Simulation summary

Formula  System  Method  Remark  Result
HfO2/In-terminated InAs(001)  Hf atom (bonded to 7 O at 1.92 to 2.53 Å; 3.5 Å into the amorphous HfO2 from the interface) in a stack  HSE06 ΔSCF  atoms' shifts narrowly missed their lab check; one small model of the interface; the frozen core made Hf's shifts 21% too large in test molecules  Hf 4f core-electron binding energy shift (ΔCEBE), with the a-HfO2 interior average set to zero -0.19 eV
GaAs  O substituting for As adjacent to a Ga-site vacancy, charge -1, spin 1/2, about Cs symmetry, nucleus: Ga with 4 As at 2.43 to 2.48 Å, 2.43 Å from the atom with the most spin, mean of 2 alike  PBEsol on HSE06 geometries  -  Voronoi spin population of the atom 0.010 electrons
sinoite (Si2N2O)  Co substituting for Si, lowest-energy structure taken separately for each charge  DFT-HSE06  not checked against measurements  (0/-) defect level above the top of the valence band 1.29 eV; pressure dependence of the (0/-1) level above EV, d(ET − EV)/dP 21 meV/GPa; pressure coefficient of the depth of the (0/-1) charge transition level below the conduction band edge 37 meV/GPa
amorphous Al2O3 surface with an OH density of 7.2 nm⁻²  reaction Mo(CO)6 → Mo(CO)5* + CO at a full inhibitor layer of pyridine (bound by pyridine → pyridine*; 0.9 per nm²), slab cell with a surface area of 1.11 nm²  HSE06-D3(BJ)//r²SCAN+rVV10  not checked against measurements; one patch of a glass that a learned potential made; the slab has a lower form  transition-state energy referenced to the reactants at infinite separation 0.11 eV; reaction barrier from the adsorbed state 1.10 eV; reaction energy with the products still adsorbed, referenced to the separated reactants -0.54 eV; E(separated products) − E(separated reactants) -0.20 eV